With r2SCAN, we obtain for IrPt2 [P-3m1, no. 164] (remark: without LO-TO splitting) a maximum zone-center phonon frequency (no LO-TO splitting) of 174 1/cm. Calculations on Hf3PtS3Se5 [P3m1] with HSE06 (remark: doubtful: it includes the strain energy of another functional's geometry) yield an enthalpy of formation of -1.3 eV atom⁻¹. Calculations on Ta2Nb4Mo5W [Cm] with HSE06 yield a volume of 17 Å³/atom. With HSE06, we obtain for MnFe2Co3 [P4/mmm, no. 123] (ε_biax = +2.4% in the (110) plane) a net magnetic moment μ of 2.4 μB per atom. With r2SCAN, we obtain for KMgCuS2 [P2/c, no. 13] (1.5 GPa) (remark: without LO-TO splitting) a maximum zone-center phonon frequency (no LO-TO splitting) of 422 1/cm. Calculations on c-boron arsenide (uniaxial [001] strain of +3%) with r2SCAN yield a calculated minimum direct band gap of 3.220 eV. In the lab, unstrained BAs (F-43m) shows a smallest direct gap of 4.12 eV (298 K, ellipsometry). With HSE06, we obtain for Be2SnZn2S5 [Imm2, no. 44] an enthalpy of formation of -0.8 eV atom⁻¹. With vdW-DF3-opt1, we obtain for PtNiTe4 [P2/m, no. 10] a calculated energy band gap of 0.0 eV. Calculations on RuSi (ruthenium monosilicide) [Pnma, no. 62] with HISS yield a density of electronic states g(E) within roughly 0.2 eV on either side of the Fermi level of 0.361 states/eV per atom. Calculations on AgTaSe3 [Cmcm, no. 63] with HSEsol yield a calculated energy band gap of 0.0 eV. Calculations on CsRbSbF5 [Amm2, no. 38] with PBEsol yield a volume of 20 Å³/atom. Calculations on Ti3Sn [Pm-3m, no. 221] (ε_biax = -0.8% in the (001) plane) with r2SCAN yield a density of electronic states g(E) within roughly 0.2 eV on either side of the Fermi level of 1.253 states/eV per atom, a ⟨vF⟩ of 2.122 10⁵ m/s, a total energy per atom referenced to zero strain of 0.749 meV/atom and a direction-averaged in-plane stress σip (positive for tension) of -0.697 GPa. Calculations on TiWCoCu [Pmmm, no. 47] (uniaxial [001] strain of +2%) with HSE06 yield a density of electronic states g(E) within roughly 0.2 eV on either side of the Fermi level of 0.626 states/eV per atom and a ⟨vF⟩ of 4.782 10⁵ m/s. With HISS, we obtain for cesium silver indium chloride double perovskite a calculated energy band gap of 3.1 eV. With r2SCAN, we obtain for TaRu5Si4 [P4/mmm, no. 123] a lowest zone-centre optic mode frequency (negative when imaginary) of 22.02 1/cm. Calculations on ordered Cu2Sn0.5Si0.5S3 [Cm, no. 8] with PBEsol yield a polycrystalline shear modulus in the Voigt-Reuss-Hill approximation of 32.39 GPa, a Young's modulus (Voigt–Reuss–Hill average) of 86.05 GPa, a highest zone-center phonon frequency of the computed cell of 511.6 1/cm, an energy relative to the composition-weighted average of Cu2SiS3 and Cu2SnS3 in their Cmc21 forms of 7.229 meV/atom, a polycrystalline Poisson's ratio ν (Hill average) of 0.329 and a polycrystalline P-wave velocity of 5.312 km/s. With LC-ωPBE, we obtain for MgPb3S4 [C2/m, no. 12] a lowest zone-centre optic mode frequency (negative when imaginary) of 47.01 1/cm. With SCAN, we obtain for NiAl3 (nickel trialuminide) [Pmmm, no. 47] (remark: doubtful) a ⟨vF⟩ of 8.163 10⁵ m/s. Calculations on ScTaMo4 [F-43m, no. 216] with PET-MAD-S 1.6 (machine-learned potential) yield a lowest zone-centre optic mode frequency (negative when imaginary) of 142.6 1/cm. Calculations on B3N2P [I-4m2, no. 119] with SCAN yield a me* of 0.44 m0. With PBEsol+SOC, we obtain for HfNi5 [Cmmm, no. 65] (lattice fixed to that of HfPd5) a density of electronic states g(E) within roughly 0.2 eV on either side of the Fermi level of 1.478 states/eV per atom, a maximum spin magnetic moment on a single atom of 0.104 Bohr magnetons and a highest atom-resolved orbital moment mL in absolute value of 0.012 Bohr magnetons. With PBEsol, we obtain for BaGeP [P-6m2, no. 187] a bulk modulus of 48 GPa. With optPBE-vdW, we obtain for Ti2C (dititanium carbide) [P-31m, no. 162] (lattice fixed to that of W2C) a density of electronic states g(E) within roughly 0.2 eV on either side of the Fermi level of 1.125 states/eV per atom. With PET-OMat-S (machine-learned potential), we obtain for Mn5Pt [Cmmm, no. 65] an enthalpy of formation of -0.1 eV atom⁻¹.